pseudomorphic Al0.25Ga0.75N on GaN(0001), Ga atom (bonded to 3 N at 1.95 to 2.00 Å; 1.9 Å from the defect's centre; 4.1 Å into the GaN from the interface at the N face (000-1) of GaN) at an N vacancy (charge 0; spin moment 1 μB; 3.6 Å into the GaN from the interface at the N face (000-1) of GaN) in a stack | r²SCAN ΔSCF on HSE06 geometries (remark: atoms' shifts narrowly missed their lab check; one small model of the interface; the alloy is an ordered stand-in; the mean of any spin-split line; includes a move of the unpaired electrons, which photoemission may not show) | Ga 2p core-level shift (CLS) from the mean binding energy inside the GaN in the absence of the defect -0.25 eV